Calculated properties

Q: What does HSE give for Hg₂SiSe₄ (space group I-42m, #121) (temperature: 300)?
A: The BTE-calculated κ_latt in the direction of easiest heat flow at 300 K (DFT-HSE06) is 1.08 W/m·K, the isotopically pure mean κL at 300 K (HSE06, BTE) is 1.02 W/m·K, the relative weight of the four-phonon channel in the scattering of phonons that carry heat, from HSE06-based Boltzmann transport at 300 K is 26.3 %, the phonon MFP at 50% of cumulative κL at 300 K from the HSE06 Boltzmann transport equation is 68.7 nm, the lattice thermal conductivity along the a axis at 300 K from the Boltzmann transport equation with HSE06 is 0.98 W/m·K and the phononic thermal conductivity κph parallel to the crystallographic b axis at 300 K from the BTE at the HSE06 level is 0.98 W/m·K.

Task: estimate the HSE result for AgIn₃P₂Te₂ (space group P-4m2, #115) (temperature: 300).
Answer: BTE-calculated κ_latt in the direction of easiest heat flow at 300 K (DFT-HSE06) 3.64 W/m·K, isotopically pure mean κL at 300 K (HSE06, BTE) 2.98 W/m·K, relative weight of the four-phonon channel in the scattering of phonons that carry heat, from HSE06-based Boltzmann transport at 300 K 26.0 %, phonon MFP at 50% of cumulative κL at 300 K from the HSE06 Boltzmann transport equation 26.2 nm, lattice thermal conductivity along the a axis at 300 K from the Boltzmann transport equation with HSE06 3.64 W/m·K and phononic thermal conductivity κph parallel to the crystallographic b axis at 300 K from the BTE at the HSE06 level 3.64 W/m·K

Task: estimate the HSE result for chalcopyrite zinc silicon arsenide (space group I-42d, #122).
Answer: BTE-calculated κ_latt in the direction of easiest heat flow at 300 K (DFT-HSE06) 21.24 W/m·K

Task: estimate the HSE result for cubic spinel zinc indate (temperature: 300).
Answer: BTE-calculated κ_latt in the direction of easiest heat flow at 300 K (DFT-HSE06) 17.09 W/m·K, isotopically pure mean κL at 300 K (HSE06, BTE) 17.26 W/m·K, relative weight of the four-phonon channel in the scattering of phonons that carry heat, from HSE06-based Boltzmann transport at 300 K 5.0 %, phonon MFP at 50% of cumulative κL at 300 K from the HSE06 Boltzmann transport equation 111.6 nm, lattice thermal conductivity along the a axis at 300 K from the Boltzmann transport equation with HSE06 17.09 W/m·K and phononic thermal conductivity κph parallel to the crystallographic b axis at 300 K from the BTE at the HSE06 level 17.09 W/m·K

Q: What does HSE give for gallium nitride (GaN) (temperature: 300)?
A: The BTE-calculated κ_latt in the direction of easiest heat flow at 300 K (DFT-HSE06) is 237.38 W/m·K, the isotopically pure mean κL at 300 K (HSE06, BTE) is 320.43 W/m·K, the relative weight of the four-phonon channel in the scattering of phonons that carry heat, from HSE06-based Boltzmann transport at 300 K is 5.5 %, the phonon MFP at 50% of cumulative κL at 300 K from the HSE06 Boltzmann transport equation is 354.1 nm, the lattice thermal conductivity along the a axis at 300 K from the Boltzmann transport equation with HSE06 is 237.38 W/m·K and the phononic thermal conductivity κph parallel to the crystallographic b axis at 300 K from the BTE at the HSE06 level is 237.38 W/m·K.
Experiment gives it a thermal conductivity of 2 W/(cm K) (single crystal, 1e+18 carriers per cm³, in the basal plane, 298 K, n-type, laser flash).

Q: What does HSE give for Zn₃MoN₄ (space group Pmn2₁, #31)?
A: The BTE-calculated κ_latt in the direction of easiest heat flow at 300 K (DFT-HSE06) is 34.08 W/m·K and the ratio of polycrystalline to single-crystal lattice thermal conductivity for 50 nm grains at 300 K in HSE06 is 27.1 %.

Task: estimate the HSE result for MgSnP2 (space group I-42d) (temperature: 300).
Answer: BTE-calculated κ_latt in the direction of easiest heat flow at 300 K (DFT-HSE06) 22.43 W/m·K, isotopically pure mean κL at 300 K (HSE06, BTE) 21.48 W/m·K, relative weight of the four-phonon channel in the scattering of phonons that carry heat, from HSE06-based Boltzmann transport at 300 K 7.6 %, phonon MFP at 50% of cumulative κL at 300 K from the HSE06 Boltzmann transport equation 263.2 nm, lattice thermal conductivity along the a axis at 300 K from the Boltzmann transport equation with HSE06 19.15 W/m·K and phononic thermal conductivity κph parallel to the crystallographic b axis at 300 K from the BTE at the HSE06 level 19.15 W/m·K

Task: estimate the HSE result for weberite-type calcium pyroantimonate.
Answer: BTE-calculated κ_latt in the direction of easiest heat flow at 300 K (DFT-HSE06) 3.28 W/m·K and HSE06 isotope effect P = κ_pure/κ_nat − 1 on the lattice thermal conductivity at 300 K 0.21 %